DFT results

With DFT (r2SCAN), we obtain for orthorhombic lutetium oxycarbonate (Cmcm) an energy separation between the two highest valence bands of 0.07 eV.